Calculated properties

Within MACE-MPA-0 (machine-learned potential), Rb3KI4 (Cmmm) (-3% biaxial strain in the (001) plane) is found to have an E<sub>strain</sub> of 4.995 meV/atom and an average in-plane stress (tensile positive) of -0.564 GPa. Within rVV10, Cu<sub>2</sub>Bi<sub>2</sub>O<sub>2</sub>SSe (#99) (+2.4% uniaxial strain along [001], other dimensions held) (remark: without LO-TO splitting) is found to have a highest-frequency Γ mode without LO–TO splitting of 406 cm-1. Ti<sub>2</sub>C (#162) was studied in rSCAN, where its DOS within ~0.2 eV of E<sub>F</sub> equals 0.985 states/eV per atom. NiIn2 (Fm-3m) (+1% biaxial strain in the (001) plane) was studied in SevenNet-l3i5 (machine-learned potential), where its E<sub>strain</sub> equals 1.405 meV/atom and its average in-plane stress (tensile positive) equals 1.100 GPa. LaGaAl (#187) was studied in vdW-DF3-opt1, where its minimum optical phonon frequency ω<sub>min</sub> at the Γ point (imaginary modes negative) equals 72.39 cm-1. Within optB88-vdW, Y<sub>3</sub>Sc<sub>2</sub>AlN<sub>6</sub> (#123) is found to have a mean atomic volume of 12.8 A^3/atom. ZrPd2In (Fm-3m) was studied in DFT-HSE06, where its minimum optical phonon frequency ω<sub>min</sub> at the Γ point (imaginary modes negative) equals 71.78 cm-1. CsMg<sub>4</sub>PAs<sub>2</sub> (#123) (-1% biaxial strain in the (100) plane) was studied in DFT-r2SCAN, where its unit-cell edge length c equals 10.62 angstrom, its density equals 3.292 g/cm3, its mean nearest-neighbor separation equals 2.768 angstrom, its shortest P nearest-neighbour distance equals 2.731 angstrom, its maximum first-shell bond length around phosphorus equals 2.746 angstrom and its strain along the (100) plane normal equals 0.308 %. CdI2-type SnSe<sub>2</sub> (+2.25% shear strain between [11-20] and [0001]) was studied in DFT (LDA) (remark: without LO-TO splitting), where its highest-frequency Γ mode without LO–TO splitting equals 242 cm-1. SrAu<sub>4</sub>ZnIn (#119) was studied in DFT-HSE06, where its mean atomic volume equals 20.4 A^3/atom. ordered Mg<sub>0.75</sub>Zn<sub>0.25</sub>Se (#38) (-2% biaxial strain in the (010) plane) was studied in DFT-PBEsol, where its minimum optical phonon frequency ω<sub>min</sub> at the Γ point (imaginary modes negative) equals 15.99 cm-1, its mean electronic dielectric constant ε<sub>∞</sub> equals 5.065 and its direction-averaged n(0) equals 2.251. NaAlHfO<sub>4</sub> (#82) was studied in MACE-MPA-0 (machine-learned potential), where its minimum optical phonon frequency ω<sub>min</sub> at the Γ point (imaginary modes negative) equals 118.2 cm-1.